First-principles data

Mo4SSe3Te4 [P1], neutral Te vacancy (site 4 of 4), 24-atom cell, from the pure elements by SCAN+rVV10 (remark: doubtful: it includes the strain energy of another functional's geometry) => formation energy 2.30 eV
orthorhombic Au4GeZn [Fddd, no. 70], neutral vacancy on the Ge sublattice, pure-element reservoirs, 36-atom supercell by r2SCAN meta-GGA (remark: doubtful: it includes the strain energy of another functional's geometry) => formation energy 0.03 eV
tetragonal ordered Zr0.5Ti0.5N [I41/amd, no. 141], neutral vacancy on the N sublattice, pure-element reservoirs, 32-atom supercell by r2SCAN meta-GGA => formation energy 3.27 eV
monoclinic GeNO2 [Pm, no. 6], neutral vacancy on the O sublattice (site 3 of 4), pure-element reservoirs, 32-atom supercell by r2SCAN+D3(BJ) => formation energy 3.78 eV
SrMg3Ag2 [P6/mmm], neutral H interstitial, 36-atom cell, from the pure elements by MACE-MPA-0 (machine-learned potential) => formation energy -0.45 eV
monoclinic Br3Cu2HgI [Cm, no. 8], neutral vacancy on the Br sublattice (site 2 of 2), pure-element reservoirs, 35-atom supercell by r2SCAN+D4 (remark: doubtful: it includes the strain energy of another functional's geometry) => formation energy 1.90 eV
PbCd3S4 [Pm], neutral Pb vacancy, 32-atom cell, from the pure elements by DFT-LDA (remark: doubtful: it includes the strain energy of another functional's geometry) => formation energy 2.11 eV
monoclinic Co2Hf2In5Zr2 [P2/m, no. 10], neutral In-on-Hf antisite defect, pure-element reservoirs, 33-atom supercell by DFT (PBEsol) => formation energy 1.41 eV
trigonal ZnO (zinc oxide) [P3m1, no. 156], neutral vacancy on the O sublattice (site 2 of 5), 30-atom supercell, O-rich conditions by DFT (PBEsol) => formation energy 3.81 eV
Ba2Pd4ZnAs3 [P-4m2], neutral Zn-on-As antisite (4-fold site), 30-atom cell, from the pure elements by HSE06 hybrid DFT (remark: doubtful: it includes the strain energy of another functional's geometry) => formation energy 1.03 eV
monoclinic NbO5V [C2, no. 5], neutral vacancy on the O sublattice (site 1 of 6), pure-element reservoirs, 28-atom supercell by vdW-DF2 => formation energy 5.01 eV
tetragonal ordered In0.4Al0.6Sb [I-4m2, no. 119], neutral Al-on-Sb antisite defect (site 1 of 3), pure-element reservoirs, 30-atom supercell by DFT (PBEsol) => formation energy 2.46 eV